Computed values

Calculations on nickel at the Σ3 (112)[11̄0] symmetric tilt grain boundary in fcc copper (one solute atom per 0.63 nm²) with RPBE (remark: the same calculation in r2SCAN missed its lab check) yield a segregation energy from a substitutional site in bulk Cu (negative if bound) (most stable site) of -0.02 eV.